BaSrAs₄O₁₂ [P2/m]; DFT (PBEsol); electron effective mass 0.45 electron masses